{"compound": "a-SiO2 with a surface OH coverage of 4.1 per nm²", "system": "reaction [CHO2]* + Ru(tmm)(CO)3 → [CHO2]Ru(tmm)(CO)2* + CO (Ru(tmm)(CO)3 = tricarbonyl(trimethylenemethane)ruthenium) at a full inhibitor layer of HCOOH (bound by HCOOH + OH* → CHO2* + H2O; 4.1 per nm²), in-plane cell area 1.45 nm², pressure of the gas 10 Pa", "method": "transition-state theory on optB88-vdW//r2SCAN+rVV10", "remark": "not checked against measurements; an unconfirmed saddle; one patch of a glass that a learned potential made; the separated products may be too high; the slab has a lower form; with estimated vibrations", "log10 of the net rate per site in s⁻¹ at 150 °C, ignoring competing reactions": -16.6, "log10 of the net rate per site in s⁻¹ at 250 °C, ignoring competing reactions": -13.8, "log10 of the net rate per site in s⁻¹ at 350 °C, ignoring competing reactions": -11.8}